DFT results

HSE06 on r2SCAN geometries predicts that an O atom (bonded to 2 Ga and 2 Zn; 3.18 Å from the defect) at an O vacancy holding two H (charge +2; as one H on metal and a hydroxyl; the missing O was bonded to 2 Ga and 1 Zn; nearest metals Ga at 1.8 Å, Ga at 1.9 Å, Zn at 2.3 Å, Zn at 2.7 Å and Zn at 3.6 Å) in amorphous gallium zinc oxide with an atomic Ga:Zn ratio of 1:2 (remark: such values missed their lab check; a learned potential made the glass) has a quadrupole coupling C_Q of ¹⁷O of -1.50 MHz. r2SCAN gives an O atom (bonded to 2 In and 2 Zn at 2.01 to 2.15 Å) in amorphous indium zinc oxide with an atomic In:Zn ratio of 1:3 (defect-free quenched configuration #4) (remark: such values missed their lab check; a learned potential made the glass) a quadrupole coupling C_Q of ¹⁷O of -1.54 MHz and a field-gradient asymmetry η of 0.54. LAK on r2SCAN geometries gives an O atom (bonded to 1 In, 1 Ga and 1 Zn at 1.85 to 2.04 Å) in amorphous InGaZnO4 with a low mass density of 5.53 g cm⁻³ (defect-free quenched configuration #5) (remark: such values missed their lab check; a learned potential made the glass; the sign means little, as η is near 1) a quadrupole coupling C_Q of ¹⁷O of -4.16 MHz. LAK on r2SCAN geometries gives an O atom (bonded to 2 In and 2 Ga at 1.90 to 2.37 Å) in amorphous indium gallium oxide with an atomic In:Ga ratio of 1:1 (defect-free quenched configuration #4) (remark: such values missed their lab check; a learned potential made the glass) a quadrupole coupling C_Q of ¹⁷O of 2.48 MHz. LAK on r2SCAN geometries gives an O atom (bonded to 2 In and 1 Zn; 2.49 Å from the defect) at an O vacancy holding one H (charge +1; as H on metal; the missing O was bonded to 3 In; nearest metals In at 2.1 Å, In at 2.3 Å, In at 2.6 Å, In at 2.9 Å and In at 3.3 Å) in amorphous indium gallium zinc oxide with an atomic ratio of In:Ga:Zn = 5:1:6 (remark: such values missed their lab check; a learned potential made the glass) a quadrupole coupling C_Q of ¹⁷O of -4.68 MHz. LAK on r2SCAN geometries predicts that an O atom (neighbours Ga at 1.84 Å (which has 4 O), Zn at 1.92 Å (4 O), Zn at 1.98 Å (4 O); 2.78 Å from the defect) at interstitial H (charge -1; as H on metal; nearest metals Zn at 1.6 Å, Ga at 2.6 Å, Ga at 2.7 Å, Ga at 3.1 Å and Ga at 3.1 Å) in amorphous indium gallium zinc oxide with an atomic ratio of In:Ga:Zn = 2:3:1 (remark: such values missed their lab check; a learned potential made the glass; usually not the lowest form at this charge) has a quadrupole coupling C_Q of ¹⁷O of 4.88 MHz and a field-gradient asymmetry η of 0.13. LAK on r2SCAN geometries gives an O atom (bonded to 1 In, 1 Ga and 1 Zn; 3.30 Å from the defect) at interstitial H (charge +1; as a hydroxyl; nearest metals In at 2.7 Å, Ga at 2.7 Å, In at 2.7 Å, In at 2.8 Å and In at 2.9 Å) in amorphous indium gallium zinc oxide with an atomic ratio of In:Ga:Zn = 4:1:1 (remark: such values missed their lab check; a learned potential made the glass) a quadrupole coupling C_Q of ¹⁷O of 5.04 MHz. r2SCAN gives an O atom (bonded to 1 In and 2 Zn; 3.63 Å from the defect) at an O vacancy holding one H (charge +1; as H on metal; the missing O was bonded to 2 In, 1 Ga and 1 Zn; nearest metals In at 1.8 Å, Zn at 2.2 Å, Ga at 2.2 Å, In at 2.5 Å and Zn at 3.4 Å) in amorphous indium gallium zinc oxide with an atomic ratio of In:Ga:Zn = 1:3:6 (remark: such values missed their lab check; a learned potential made the glass; includes a lasting rearrangement of the glass) a quadrupole coupling C_Q of ¹⁷O of 4.56 MHz and a field-gradient asymmetry η of 0.85.